Within r2SCAN meta-GGA, U4CPS2 (No. 166) (remark: the magnetic order is undecided) is found to have a net moment of 0.08 μB/atom. Within r2SCAN meta-GGA, GdB9 (No. 221) is found to have a net moment of 0.00 μB/atom. Within DFT (PBE), Hf3Ga11 (No. 123) is found to have a net moment of 0.00 μB/atom. NaNpO2(BO3) (No. 194) was studied in r2SCAN meta-GGA, where its net moment equals 0.00 μB/atom. Within r2SCAN meta-GGA, CsLiWO4 (No. 82) is found to have a net moment of 0.00 μB/atom. Within r²SCAN+rVV10, SrCu2GeSe4 (No. 40) is found to have a net moment of 0.00 μB/atom. LiGaSi (No. 187) was studied in r2SCAN meta-GGA, where its net moment equals 0.00 μB/atom. Co2Pd8Si (No. 123) was studied in r2SCAN meta-GGA, where its net moment equals 0.00 μB/atom. RbMnO2 (No. 12) was studied in r²SCAN+rVV10, where its net moment equals 0.00 μB/atom. Within DFT (PBE), SiO2 (No. 82) is found to have a net moment of 0.00 μB/atom. Li3Mg2Ti2B2 (No. 187) was studied in r2SCAN meta-GGA, where its net moment equals 0.00 μB/atom. Ni2TaSe3 (No. 11) was studied in r²SCAN+rVV10 (remark: the magnetic order is undecided), where its net moment equals 0.00 μB/atom.